Simulation summary

compound, case, functional, remark, reaction energy of the ligand uptake step [eV]
(11-20)-oriented α-AlF3, "reaction AlBr2* + F* + SiBr4(g) → AlBr3* + SiFBr3(g) at a top Al atom (originally bonded to 5 F), 1.39 nm² surface cell", HSE06-D3(BJ)//r2SCAN+rVV10, not checked against measurements; a state may be metastable, 0.03
"fluorinated (111) surface of cubic bixbyite Y2O3, 3.1 F atoms/nm²", "reaction Y(NMe2)* + F* + HNMe2(g) → Y(NMe2)2* + HF(g) at a top Y atom (originally bonded to 3 O and 3 F), 1.94 nm² surface cell", rev-vdW-DF2//r2SCAN+rVV10, not checked against measurements; a state may be metastable, 2.09
(-111) surface of HfF4, "reaction Hf(CH3)* + F* + CH4(g) → Hf(CH3)2* + HF(g) at a top Hf atom (originally bonded to 6 F), 1.78 nm² surface cell", r2SCAN+rVV10, not checked against measurements, 2.49
amorphous form of ZrF4, "reaction Zr(NMe2)2* + F* + Ga(NMe2)3(g) → Zr(NMe2)3* + GaF(NMe2)2(g) at a top Zr atom (originally bonded to 6 F), 1.39 nm² surface cell", HSE06-D3(BJ)//r2SCAN+rVV10, not checked against measurements; a state may be metastable; one site of one small amorphous model, 0.48
GaF3(01-12) at its fivefold site, "reaction Ga(C2H5)* + F* + C2H6(g) → Ga(C2H5)2* + HF(g) at a top Ga atom (originally bonded to 5 F), 2.01 nm² surface cell", HSE06-D3(BJ)//r2SCAN+rVV10, not checked against measurements; a state may be metastable, 1.94
clean (0001)-oriented α-Al2O3 slab, "reaction AlCl3* + DME(g) → AlCl3(DME)* (DME = 1,2-dimethoxyethane) at a top Al atom (originally bonded to 3 O), 1.37 nm² surface cell", r2SCAN+rVV10, not checked against measurements; a state may be metastable, 0.58
Cl-terminated m-HfO2(-111) (9.2 Cl nm⁻²), "reaction Hf(OH)3* + Cl* + H2O(g) → Hf(OH)4* + HCl(g) at a top Hf atom (originally bonded to 4 O and 3 Cl), 1.31 nm² surface cell", ωB97M-V//r2SCAN+rVV10, not checked against measurements; a state may be metastable; includes the strain of a crowded layer; may include a rearrangement of the surface, 0.04
SrF2(111), "reaction Sr(CF3COO)* + F* + CF3COOH(g) → Sr(CF3COO)2* + HF(g) at a top Sr atom (originally bonded to 7 F), 1.29 nm² cell", rev-vdW-DF2//r2SCAN+rVV10, not checked against measurements, -0.08